Compound & System & Functional & Remark & WF [eV] \\
\hline
Sn2SeTe & freestanding sheet, constrained to the Ge2SeTe lattice & rev-vdW-DF2 & - & 3.82 \\
zirconium diselenide (ZrSe2) & freestanding sheet, constrained to the ZrS2 lattice & DFT-LDA & doubtful & 5.48 \\
NbMoS4 & sheet & r2SCAN+rVV10 & - & 6.20 \\
magnesium dodecaboride (MgB12) & freestanding sheet & GGA-PBEsol & - & 5.81 \\
Ge2SSe3 & freestanding sheet & GGA-PBEsol & doubtful & 5.70 \\
titanium(IV) sulfide (TiS2) & freestanding sheet, +1% equibiaxial in-plane strain & GGA-PBEsol & - & 5.76 \\
TaSSe & freestanding sheet & GGA-PBEsol & doubtful & 5.76 \\
GeInGaTe4 & freestanding sheet & DFT-LDA & doubtful & 5.35 \\
VPtSe2Te2 & freestanding sheet, constrained to the TaPtSe2Te2 lattice & r²SCAN & doubtful & 4.63 \\
H2CoO2 & freestanding sheet, 120° spin structure & GGA-PBEsol & - & 1.77 \\
Au3Ga3Se4Te2 & freestanding sheet & DFT-LDA & doubtful & 5.48 \\
TiSnSSe3 & sheet & DFT-LDA & - & 6.06 \\
HfZrS2Te2 & sheet, +1.5% uniaxial strain in its plane, at right angles to a shortest lattice vector, other dimensions held & r²SCAN & doubtful & 5.04 \\
SnSeTe & freestanding sheet & DFT-LDA & - & 5.44 \\
WSnSeS3 & sheet, on the lattice of WReSeS3 & GGA-PBEsol & - & 5.36 \\
ZrSnS2Se2 & sheet, +1% biaxial strain in its plane & GGA-PBEsol & doubtful & 6.13 \\